Computed values

Crystal; Symmetry; Case; Functional; E_form [eV]
hexagonal GaTi₃N₂; P6₃/mmc, No. 194; neutral Ga vacancy, Ga-rich; DFT-r2SCAN; 3.0
orthorhombic Hf₃InN; Cmcm, No. 63; neutral N vacancy, N-rich; DFT-r2SCAN; 4.6
tetragonal La₃Ni₂Si₂N₃; I4/mmm, No. 139; neutral N vacancy, N-rich; DFT-r2SCAN; 2.6
orthorhombic In₂GaN₃; Cmc2₁, No. 36; neutral N vacancy, N-rich; DFT-r2SCAN; 1.2
orthorhombic AgMg₂InSe₄; Pmn2₁, No. 31; neutral Ag vacancy, Ag-rich; r2SCAN+rVV10; 1.4
tetragonal MgGa₂O₄; P4₁22, No. 91; neutral O vacancy, O-rich; DFT-HSE06; 5.3
tetragonal YAg₄Al₂; I4/mmm, No. 139; neutral Y vacancy, Y-rich; DFT-r2SCAN; 2.4
tetragonal Ti₂Cu; I4/mmm, No. 139; neutral Cu vacancy, Cu-rich; DFT-r2SCAN; 1.3
tetragonal Fe₃Co₄Si; I4/mmm, No. 139; neutral Fe vacancy, Fe-rich; DFT-r2SCAN; 1.7
tetragonal VIr₂; P4/mmm, No. 123; neutral Ir vacancy, Ir-rich; DFT-r2SCAN; 2.9
SrNiP; P-6m2; neutral Ni vacancy, Ni-rich; DFT-r2SCAN; 0.7
CoTeO4; P21/c; neutral O vacancy, O-rich; DFT-r2SCAN; 1.8
trigonal Sr₄Ru₂O₉; P321, No. 150; neutral O vacancy, O-rich; DFT-r2SCAN; 3.4
tetragonal AgZn₂InTe₄; I4̄2m, No. 121; neutral Zn vacancy, Zn-rich; DFT-r2SCAN; 2.2
monoclinic AlNbO₄; -; neutral Nb vacancy, Nb-rich; DFT-r2SCAN; 14.5
monoclinic Sr₂RhZn; P2₁/m, No. 11; neutral Zn vacancy, Zn-rich; DFT-r2SCAN; 1.1
tetragonal CoPt₅; P4/mmm, No. 123; neutral Co vacancy, Co-rich; DFT-r2SCAN; 1.6
tetragonal Cu₂GaBSe₄; I4̄, No. 82; neutral Ga vacancy, Ga-rich; r2SCAN+rVV10; 2.3
tetragonal KMgSb; P4/nmm, No. 129; neutral Mg vacancy, Mg-rich; r2SCAN+rVV10; 3.0
LiHoW2O8; C2/c; neutral W vacancy, W-rich; DFT-r2SCAN; 13.3
tetragonal CuMg₂GaSe₄; I4̄2m, No. 121; neutral Cu vacancy, Cu-rich; DFT-r2SCAN; 0.7
tetragonal Sc₄HfN₅; I4/m, No. 87; neutral N vacancy, N-rich; DFT-r2SCAN; 4.5
tetragonal Cu₄ZrS₄; I4̄2m, No. 121; neutral Cu vacancy, Cu-rich; DFT-r2SCAN; 0.4
rhombohedral La₄ZrN₄; R3̄m, No. 166; neutral N vacancy, N-rich; DFT-r2SCAN; 3.4